DFT results

According to DFT-r2SCAN, CaRh2O4 (space group No. 62) has a static ε_r of 12.9.

According to r2SCAN and HSE06, Gd4Hf3O12 (space group No. 2) has a static ε_r of 18.9.